Computed values

the reaction CpH* → (Cp)* + H* on Al-terminated θ-CuAl2(001); RPBE//rev-vdW-DF2 (remark: not checked against measurements); energy change of the surface reaction, each species adsorbed on its own: 0.34 eV
ethylenediamine-assisted hydrolysis of the Si–Ge bond in SiH<sub>2</sub>(GeH<sub>3</sub>)-GeH<sub>3</sub> (SiGe cluster model) in aqueous solution, 3 added explicit waters, c(etchant) = 1 mol/L, along the associative path; ωB97M-V/SMD//B3LYP-D4 (remark: this method missed its lab check; ωB97M-V's barriers for Ge and SiGe are far above those from measured etch rates); gas-phase electronic contribution to ΔG‡ at 25 °C: -3.1 kJ/mol; implicit solvation term in ΔG‡ (25 °C): 16.0 kJ/mol; ZPE correction to the activation free energy at 25 °C: 3.5 kJ/mol; thermal correction to ΔH‡ at 25 °C (ZPE not included): 0.5 kJ/mol; −TΔS contribution to ΔG‡ at 25 °C: 52.6 kJ/mol
the reaction SiFI3* → SiI3* + F* on Si-terminated PtSi(011) (axes b < a < c); harmonic transition-state theory on optB88-vdW//rev-vdW-DF2 (remark: the same calculation in rev-vdW-DF2 missed its lab check on barriers; a pose with a barely broken bond is lower; the path may rise further; only an estimate, as no saddle converged; further bonds break past the saddle); log10 of the rate constant of the forward reaction in s⁻¹ at 200 °C: 10.8; log10 of the rate constant of the forward reaction in s⁻¹ at 300 °C: 11.2; log10 of the rate constant of the forward reaction in s⁻¹ at 400 °C: 11.4; log10 of the reverse rate coefficient in s⁻¹ per surface site at 300 °C, for unit coverages of the reacting species: -1.5
Pt (Fm-3m), free-standing 0.23 nm thick (111) film, 1 atomic layer, 300 K, current along [1-21]; PBEsol + non-self-consistent spin-orbit coupling (remark: not checked against measurements); width-normalized ballistic conductance: 6.41 G₀/nm; ballistic conductance per unit cross-sectional area: 2.20 ×10¹⁵ S/m²; conductance per unit cross section relative to bulk in the ballistic limit: 1.24; conductivity normalised by its bulk value at the same constant τ: 1.16
SiCl<sub>2</sub>N(CH<sub>3</sub>)<sub>2</sub>(ads) → N(CH<sub>3</sub>)<sub>2</sub>(ads) + SiCl<sub>2</sub>(ads) on Si-terminated t-MoSi<sub>2</sub>(112); RPBE//rev-vdW-DF2; activation barrier relative to the adsorbed reactant: 0.24 eV
slab of Si(100)-(2×1) with one NH<sub>2</sub> and one H bonded to every dimer, NH<sub>2</sub> lining one side of the row and H the other, etch step (*Si)2(*SiH)Si(NH2) + HF(g) + H2O(g) → (*Si)2(*SiH)SiF + H2O(g) + NH3(g) (HF replacing NH2, with H2O as the proton's relay), 1.18 nm² surface cell; r2SCAN+rVV10 (remark: its k-points omit Γ, so the gap may be too wide); HOMO level of the slab before the etch step (E<sub>vac</sub> = 0): -4.54 eV; lowest unoccupied level of the slab relative to the vacuum level before reaction: -3.02 eV; E<sub>HOMO</sub> − E<sub>vac</sub> of the slab (after the step, any gaseous product desorbed): -4.74 eV; lowest unoccupied energy level of the slab relative to vacuum after the reaction step and removal of any gaseous product: -3.20 eV
gaseous SiMe(NH2)3, name: triamino(methyl)silane; ωB97M-V//ωB97X-D3(BJ); nitrogen 2p content of the orbital vacated by vertical electron removal: 98 %; √⟨r²⟩ of the orbital emptied upon vertical ionization: 1.9 Å
bixbyite In2O3 (Ia-3), N on O's site, neutral, 1 unpaired electron; HSE06 (partly with r2SCAN force constants) + T-matrix and Boltzmann transport (remark: the same calculation in r2SCAN missed its lab check; leaves out scattering by the defect's spin or reorientation); κ<sub>L</sub> at 300 K with 1 × 10¹⁷ defects/cm³: 12.8 W/m-K; 300 K lattice thermal conductivity at a defect density of 1E18 cm-3: 12.7 W/m-K; lattice thermal conductivity at 300 K for a defect concentration of 1 × 10¹⁹ cm⁻³: 12.7 W/m-K; lattice heat conductivity for 1 × 10²⁰ defects per cubic centimetre at 300 K: 12.1 W/m-K; lattice thermal conductivity at 300 K for a defect concentration of 1 × 10²¹ cm⁻³: 9.41 W/m-K